{"formula": "Ba₂NiZn", "sg": "No. 38", "xc": "r2SCAN+rVV10", "bulk modulus B_0 [GPa]": 15}
{"formula": "W₃P", "sg": "No. 121", "xc": "GGA-PBEsol", "bulk modulus B_0 [GPa]": 312}
{"formula": "Co4Ir5", "sg": "Immm", "xc": "r²SCAN", "bulk modulus B_0 [GPa]": 282}
{"formula": "Al₄SiO₈", "sg": "No. 2", "xc": "r2SCAN+rVV10", "bulk modulus B_0 [GPa]": 176, "experiment": "Al4SiO8 (mullite, Pbam): bulk modulus 167.5 GPa (single crystal, 298 K, derived from single-crystal elastic constants, resonant ultrasound spectroscopy)"}
{"formula": "MgHg₂Se₂S", "sg": "No. 36", "xc": "r2SCAN+rVV10", "bulk modulus B_0 [GPa]": 55}
{"formula": "LiY4Mg3", "sg": "R-3m", "xc": "r²SCAN", "bulk modulus B_0 [GPa]": 40}
{"formula": "MgRuF₆", "sg": "No. 148", "xc": "r²SCAN", "bulk modulus B_0 [GPa]": 29}
{"formula": "Cu₂ZnSiSe₃S", "sg": "No. 1", "xc": "r²SCAN", "bulk modulus B_0 [GPa]": 75}
{"formula": "Mg₆VO₈", "sg": "No. 225", "xc": "r2SCAN+U", "bulk modulus B_0 [GPa]": 150}
{"formula": "RbCO2N5", "sg": "Cc", "xc": "r2SCAN+rVV10", "bulk modulus B_0 [GPa]": 19}
{"formula": "TaNb₂Mo₂", "sg": "No. 139", "xc": "r²SCAN", "bulk modulus B_0 [GPa]": 217}
{"formula": "Sc₂GeSe", "sg": "No. 63", "xc": "r²SCAN", "bulk modulus B_0 [GPa]": 90}
{"formula": "BiAl(BO₃)₂", "sg": "No. 5", "xc": "r²SCAN", "bulk modulus B_0 [GPa]": 29}
{"formula": "Li₁₁TiSb₅", "sg": "No. 8", "xc": "r²SCAN", "bulk modulus B_0 [GPa]": 32}
{"formula": "UGeTe₄", "sg": "No. 36", "xc": "r²SCAN", "bulk modulus B_0 [GPa]": 17}
{"formula": "Cs₂S₃", "sg": "No. 36", "xc": "r2SCAN+rVV10", "bulk modulus B_0 [GPa]": 15}